Within DFT-PBEsol, the CoZn(11-20) surface (P-6m2) (5.1 Å film) is found to have a mean distance to the nearest neighbour of 2.360 Å, a distance between the film's outermost nuclei of 4.102 Å and a shortest distance between two atoms of 2.264 Å.
Within DFT-PBE, the rutile HfO2(001) surface (9.7 Å film) is found to have a mean distance to the nearest neighbour of 1.979 Å, a distance between the film's outermost nuclei of 8.177 Å and a shortest distance between two atoms of 1.936 Å.
A film, in (100) orientation, of CoPd (about 8 Å thick ({110} on the underlying cubic axes), with Ni for the outermost Pd) was studied in DFT-PBEsol, where its mean distance to the nearest neighbour equals 2.385 Å, its height between the outermost atoms equals 6.217 Å and its distance from a replaced site to the nearest atom of the rest of the film equals 2.356 Å.
the WCuAl4(110) surface (Cmme) (6.7 Å film) was studied in DFT-PBEsol, where its mean distance to the nearest neighbour equals 2.532 Å, its distance between the film's outermost nuclei equals 4.931 Å and its shortest distance between two atoms equals 2.476 Å.
Within DFT-PBE, the CuCrS2(11-20) surface (R3m) (7.0 Å film) is found to have a mean distance to the nearest neighbour of 2.261 Å, a distance between the film's outermost nuclei of 5.528 Å and a shortest distance between two atoms of 2.205 Å.
Within DFT-PBE, the Sr2HfZrO6(100) surface (I4/m) (11.6 Å film) is found to have a mean distance to the nearest neighbour of 2.132 Å, a distance between the film's outermost nuclei of 10.65 Å and a shortest distance between two atoms of 1.935 Å.
Within PBE+D3(BJ), a sheet of ZnTiSb2 (R3m) (3 layers) is found to have a mean distance to the nearest neighbour of 2.650 Å, a height between the outermost atoms of 16.98 Å and a mean spacing of the layers of 6.603 Å.
Within DFT (r2SCAN), the (001) surface of Na3SbS4 (I-43m) (7.1 Å film) is found to have a mean distance to the nearest neighbour of 2.545 Å, a distance between the film's outermost nuclei of 6.527 Å and a shortest distance between two atoms of 2.332 Å.
A sheet of PdPtAsI (R3m) (3 layers) was studied in PBE+D3(BJ), where its mean distance to the nearest neighbour equals 2.558 Å, its height between the outermost atoms equals 15.96 Å and its mean spacing of the layers equals 6.169 Å.
The (100) surface of TiNiSi2 (Pmn21) (3.8 Å film) was studied in DFT-PBEsol, where its mean distance to the nearest neighbour equals 2.357 Å, its distance between the film's outermost nuclei equals 2.260 Å and its shortest distance between two atoms equals 2.271 Å.
the ordered Hf0.5Ti0.5B(100) surface (Pmn2_1) (7.8 Å film) was studied in DFT-PBEsol, where its mean distance to the nearest neighbour equals 2.061 Å, its distance between the film's outermost nuclei equals 6.450 Å and its shortest distance between two atoms equals 1.734 Å.
The (11-20) surface of PdNi (R-3m) (9.3 Å film) was studied in DFT-PBEsol, where its mean distance to the nearest neighbour equals 2.500 Å, its distance between the film's outermost nuclei equals 8.005 Å and its shortest distance between two atoms equals 2.407 Å.
Within DFT-PBE, the Ni5Li4Ga(110) surface (P4/m) (4.4 Å film) is found to have a mean distance to the nearest neighbour of 2.409 Å, a distance between the film's outermost nuclei of 3.632 Å and a shortest distance between two atoms of 2.342 Å.
A two-dimensional (2D) nanosheet of BiSb5Se3Te6 (Cm) (1 layer) was studied in r2SCAN+rVV10, where its mean distance to the nearest neighbour equals 2.978 Å, its height between the outermost atoms equals 7.129 Å, its lattice constant a equals 4.199 Å and its lattice constant b equals 11.13 Å.
The (001) surface of rutile-type CaBr2 (P42/mnm) (8.8 Å film) was studied in DFT (r2SCAN), where its mean distance to the nearest neighbour equals 2.798 Å, its distance between the film's outermost nuclei equals 6.833 Å and its shortest distance between two atoms equals 2.771 Å.
The (100) surface of PdNiGe2 (Pmn21) (5.4 Å film) was studied in DFT-PBE, where its mean distance to the nearest neighbour equals 2.384 Å, its distance between the film's outermost nuclei equals 3.602 Å and its shortest distance between two atoms equals 2.328 Å.